Formula, Symmetry, System, Theory, Remark, Result
aluminum nitride AlN, P6₃mc, "ordered Y-for-Al substitution (1 per 4 Al sites), wurtzite, charge-neutral Al₃YN₄ cell, space group P3m1, Y occupying entire (0001) planes, (10-10)[-12-10] shear with all other stress components relaxed", RPBE, "the cell distorts with no load, and only one orientation of that was followed; a plane has slipped, so the cell is no longer wurtzite", Cauchy shear stress at 21% shear strain 13.2 GPa; Cauchy shear stress at 24.5% shear strain 12.9 GPa
Al-Sc compound Al₃Sc, Pm-3m, "L12 structure, shear along [11-2] on (111) at a constant pressure of 8 GPa, other stresses relaxed, stress and strain taken relative to the hydrostatic state", RPBE, -, Cauchy shear stress at 1.4% shear strain 1.22 GPa; Cauchy shear stress at 3.5% shear strain 2.94 GPa; Cauchy shear stress at 7% shear strain 5.30 GPa; Cauchy shear stress at 10.5% shear strain 6.84 GPa; Cauchy shear stress at 14% shear strain 7.38 GPa; Cauchy shear stress at 17.5% shear strain 7.65 GPa
Ti-Al compound TiAl, P4/mmm, "L1₀ lattice, sheared in the [11-2] direction on the (111) plane, remaining stresses relaxed", DFT-PBEsol, -, Cauchy shear stress at 1.4% shear strain 0.69 GPa; Cauchy shear stress at 3.5% shear strain 1.60 GPa; Cauchy shear stress at 7% shear strain 2.79 GPa; Cauchy shear stress at 10.5% shear strain 3.84 GPa
indium phosphide InP, F-43m, "ordered Mg-for-In substitution (1 per 8 In sites), neutral In₇MgP₈ supercell, space group F-43m, (111)[11-2] shear, all other stress components relaxed", DFT (r2SCAN), -, Cauchy shear stress at 1.4% shear strain 0.26 GPa; Cauchy shear stress at 3.5% shear strain 0.64 GPa; Cauchy shear stress at 7% shear strain 1.23 GPa; Cauchy shear stress at 10.5% shear strain 1.79 GPa; Cauchy shear stress at 14% shear strain 2.29 GPa; Cauchy shear stress at 17.5% shear strain 2.71 GPa
CoAl, Pm-3m, "in shear on (123) along [-1-11], other stresses relaxed", DFT-PBEsol, -, Cauchy shear stress at 21% shear strain 11.0 GPa; Cauchy shear stress at 24.5% shear strain 11.5 GPa; Cauchy shear stress at 28% shear strain 12.1 GPa; Cauchy shear stress at 31.5% shear strain 12.6 GPa; Cauchy shear stress at 35% shear strain 12.6 GPa; Cauchy shear stress at 38.5% shear strain 12.6 GPa
Pt-Al compound PtAl₂, Fm-3m, "fluorite, sheared on the (111) plane in the [1-10] direction, all other stresses relaxed to zero", DFT (r2SCAN), past the first instability in r2SCAN, Cauchy shear stress at 10.5% shear strain 3.15 GPa; Cauchy shear stress at 11.4% shear strain 3.23 GPa; Cauchy shear stress at 12.2% shear strain 3.21 GPa; Cauchy shear stress at 14% shear strain 2.83 GPa
Ni, Fm-3m, "under (111)[-1-12] shear, all other stress components relaxed", DFT (r2SCAN), -, Cauchy shear stress at 1.4% shear strain 1.27 GPa; Cauchy shear stress at 3.5% shear strain 3.24 GPa; Cauchy shear stress at 7% shear strain 6.82 GPa; Cauchy shear stress at 10.5% shear strain 10.3 GPa; Cauchy shear stress at 14% shear strain 13.5 GPa
Ti2AlN, P63/mmc, "MAX-phase structure, in shear on (0001) along [1-100], other stresses relaxed", DFT-PBEsol, -, Cauchy shear stress at 13.1% shear strain 11.8 GPa; Cauchy shear stress at 14% shear strain 11.0 GPa
Sn, I41/amd, "white-tin-type structure, in shear on (010) along [100], other stresses relaxed", DFT (r2SCAN), -, Cauchy shear stress at 1.4% shear strain 0.42 GPa; Cauchy shear stress at 3.5% shear strain 1.05 GPa; Cauchy shear stress at 7% shear strain 1.99 GPa; Cauchy shear stress at 10.5% shear strain 2.73 GPa; Cauchy shear stress at 12.2% shear strain 2.97 GPa; Cauchy shear stress at 14% shear strain 3.13 GPa
BAs, F-43m, "in shear on (110) along [1-10], other stresses relaxed", DFT-PBEsol, -, Cauchy shear stress at 21% shear strain 17.5 GPa; Cauchy shear stress at 24.5% shear strain 18.9 GPa; Cauchy shear stress at 28% shear strain 20.0 GPa; Cauchy shear stress at 31.5% shear strain 20.9 GPa; Cauchy shear stress at 35% shear strain 21.4 GPa; Cauchy shear stress at 38.5% shear strain 21.9 GPa
Ir-Al compound IrAl₃, P6₃/mmc, "Na₃As structure, sheared on the (11-20) plane in the [1-100] direction, all other stresses zero", RPBE, "past the peak, where the crystal may have given way", Cauchy shear stress at 17.9% shear strain 3.00 GPa
Fe, Im-3m, "under (110)[001] shear, all other stress components relaxed", DFT-PBEsol, functionals differ widely for this metal, Cauchy shear stress at 1.4% shear strain 1.86 GPa; Cauchy shear stress at 3.5% shear strain 4.54 GPa; Cauchy shear stress at 7% shear strain 8.54 GPa; Cauchy shear stress at 10.5% shear strain 11.3 GPa; Cauchy shear stress at 14% shear strain 13.8 GPa; Cauchy shear stress at 17.5% shear strain 16.4 GPa
MoS2, P63/mmc, "2H polytype, in shear on (10-10) along [-12-10], other stresses relaxed", r²SCAN+rVV10, past the first instability in r2SCAN+rVV10, Cauchy shear stress at 17.5% shear strain 10.9 GPa; Cauchy shear stress at 21% shear strain 11.3 GPa; Cauchy shear stress at 24.5% shear strain 10.9 GPa